Ag3AuSn (Cm, #8) | r²SCAN+rVV10 | density of states within about 0.4 eV of the Fermi energy 0.263 states/eV per atom
vanadium(IV) sulfide (VS2) (P42/mnm, #136) | HSE06 | density of states within about 0.4 eV of the Fermi energy 0.534 states/eV per atom
Ta2ZrN3 (P63/mmc, #194), at the lattice parameters of Ta2NbN3 | r²SCAN+SOC | density of states within about 0.4 eV of the Fermi energy 0.330 states/eV per atom
ordered WSi0.75Ge1.25 (Imm2, #44), pressurized to 10 GPa | PBEsol | density of states within about 0.4 eV of the Fermi energy 0.197 states/eV per atom
SrMgCdInSn (C2) | r2SCAN | density of states within about 0.4 eV of the Fermi energy 0.236 states/eV per atom | max. Γ phonon freq. (computed cell) 220.4 cm-1 | mixing enthalpy with respect to I4mm SrMg2InSn and I4mm SrCd2InSn -11.10 meV atom⁻¹
Lu3ScB8 (P6/mmm), +2% biaxial strain in the (11-20) plane | vdW-DF-cx | density of states within about 0.4 eV of the Fermi energy 0.303 states/eV per atom
Sc2Pd2Zn (C2/m, #12) | HISS | density of states within about 0.4 eV of the Fermi energy 0.472 states/eV per atom
cobalt monotelluride (CoTe) (P63/mmc, #194) | r2SCAN | density of states within about 0.4 eV of the Fermi energy 0.774 states/eV per atom
ZrTiCl5F (I4mm) | vdW-DF-C09 (remark: not the ground state) | density of states within about 0.4 eV of the Fermi energy 0.470 states/eV per atom | spin polarisation near the Fermi level 67.46 % | maximum site-projected spin moment 1.462 Bohr magnetons
RuNi2Al2Ge (I4/mmm, #139) | r2SCAN | density of states within about 0.4 eV of the Fermi energy 0.413 states/eV per atom | max. Γ phonon freq. (computed cell) 373.7 cm-1
NaTlFe2S4 (Cm, #8) | MS0 (remark: not the ground state; doubtful) | density of states within about 0.4 eV of the Fermi energy 0.826 states/eV per atom
HfV2Al3In (Fmm2, #42) | r2SCAN | density of states within about 0.4 eV of the Fermi energy 0.539 states/eV per atom | max. Γ phonon freq. (computed cell) 388.2 cm-1 | mixing enthalpy with respect to I4/mmm HfV2In4 and I4/mmm HfV2Al4 25.10 meV atom⁻¹
SrHg (Pm-3m, #221) | PBEsol | density of states within about 0.4 eV of the Fermi energy 0.652 states/eV per atom
Mg4Au4Cd3Ga (P-43m) | rev-vdW-DF2 (remark: doubtful) | density of states within about 0.4 eV of the Fermi energy 0.434 states/eV per atom
Ga2AsN (Pmc21) | HSE06 | density of states within about 0.4 eV of the Fermi energy 0.027 states/eV per atom
In3Al3N5Sb (Cm, #8) | PBEsol | density of states within about 0.4 eV of the Fermi energy 0.118 states/eV per atom